DFT results

At the HSE06 level, CdHg₆Te₇ (cadmium mercury telluride) (Cm) shows a calculated E_LUMO − E_HOMO of 0.042 eV.
According to PBEsol, ordered InAs₀.₇₅Sb₀.₂₅ (I4̄2m) has a calculated E_LUMO − E_HOMO of 0.016 eV.
At the PBEsol level, ordered Sn₀.₅Ge₀.₅Se (Cm) (remark: doubtful: it relaxed to a cell whose proportions differ from the given one's by over 8%) shows a calculated E_LUMO − E_HOMO of 0.064 eV.
At the HSE06 level, neutral antisite arsenic on the phosphorus sublattice (As(P)) (site 2 of 2) in Ga₄NP₂As (Pm) (32 atoms/cell) shows a calculated E_LUMO − E_HOMO of 0.067 eV.
According to optPBE-vdW, a molybdenum atom occupying a vanadium lattice site (Mo(V)) in NiVO₄ (nickel vanadium oxide) (Imma) (1 out of 6) (remark: doubtful: the moment doesn't fit the electron count, so bands are partly filled on this k-mesh) has a calculated E_LUMO − E_HOMO of 0.000 eV.
According to HSE06, ordered HgSe₀.₂Te₀.₈ (Cm) has a calculated E_LUMO − E_HOMO of 0.063 eV.
According to HSE06+D3(BJ), SnPt2SSe5 (P3m1) has a calculated E_LUMO − E_HOMO of 0.189 eV and a calculated width of the largest electronic gap close to E_F of 0.541 eV.
According to optB88-vdW, InGa₅Sb₆ (indium gallium antimonide) (R3) has a calculated E_LUMO − E_HOMO of 0.000 eV.
According to LDA, a chlorine atom occupying a tellurium lattice site (Cl(Te)) in KAuTe (potassium gold telluride) (P6₃/mmc) (1 out of 8) has a calculated E_LUMO − E_HOMO of 0.000 eV.
According to HSE06, TiYSi₂O₇ (C2) has a calculated E_LUMO − E_HOMO of 3.268 eV and a largest atomic spin magnetic moment of 0.781 μB.
According to HSE06, neutral antisite lead on the tellurium sublattice (Pb(Te)) in Pb₄S₂SeTe (R3̄m) (32 atoms/cell) has a calculated E_LUMO − E_HOMO of 0.000 eV.
According to HSE06, a zinc atom occupying an indium lattice site (Zn(In)) (site 6 of 7) in In₇P₅Sb₂ (Cm) (1 out of 21) has a calculated E_LUMO − E_HOMO of 0.000 eV, a total spin moment per cell of 0.999 μB and a largest atomic spin magnetic moment of 0.131 μB.
According to HSE06, a nitrogen atom occupying an oxygen lattice site (N(O)) (3-fold site) in ZnMn₂SnO₆ (zinc manganese tin oxide) (R3) (1 out of 24) has a calculated E_LUMO − E_HOMO of 0.443 eV, a total spin moment per cell of 31 μB and a largest atomic spin magnetic moment of 4.434 μB.
At the r²SCAN level, a sulfur atom occupying a chlorine lattice site (S(Cl)) in LiAg₃Cl₄ (lithium silver chloride) (I4̄2m) (6.25% S substitution) shows a calculated E_LUMO − E_HOMO of 0.106 eV.
According to r2SCAN+D3(BJ), a neutral nitrogen vacancy (V(N)) in CaAsN (P2₁/m) (48 atoms/cell) has a calculated E_LUMO − E_HOMO of 0.000 eV.
According to HSE06, an indium atom occupying a magnesium lattice site (In(Mg)) (4-fold site) in RbMg₄Sb₃ (rubidium magnesium antimonide) (R3̄m) (1 out of 16) has a calculated E_LUMO − E_HOMO of 0.000 eV.
At the r²SCAN level, an indium atom occupying a silicon lattice site (In(Si)) in TiPdSi (titanium palladium silicide) (Pnma) (1 out of 8) shows a calculated E_LUMO − E_HOMO of 0.000 eV.
At the PBEsol level, an arsenic atom occupying a germanium lattice site (As(Ge)) in GeSi₈C (Cm) (1 out of 4) shows a calculated E_LUMO − E_HOMO of 0.000 eV.
According to HSE06, the neutral phosphorus self-interstitial (Pᵢ) in Ga₈P₃As₂Sb₃ (P3m1) (48 atoms/cell) has a calculated E_LUMO − E_HOMO of 0.000 eV.
At the PBEsol level, Pb₄Cd₃SnSe₈ (lead cadmium tin selenide) (Pm) shows a calculated E_LUMO − E_HOMO of 0.090 eV.
According to HSE06, YCd₂BiO₆ (yttrium cadmium bismuth oxide) (R3) has a calculated E_LUMO − E_HOMO of 2.592 eV.
According to PBEsol, Fe₆Li₆Cs₆AsS₁₁ (P1) has a calculated E_LUMO − E_HOMO of 0.000 eV.
According to DD-RSH-CAM, H substituting for O in ceria (CeO2) (Fm-3m) (1 in 32) has a calculated E_LUMO − E_HOMO of 0.000 eV, a total spin moment per cell of 1 μB and a largest atomic spin magnetic moment of 0.083 μB.
At the PBEsol level, a molybdenum atom occupying a germanium lattice site (Mo(Ge)) in LT-PtTiGe (1 out of 8) shows a calculated E_LUMO − E_HOMO of 0.200 eV and a calculated width of the largest electronic gap close to E_F of 0.243 eV.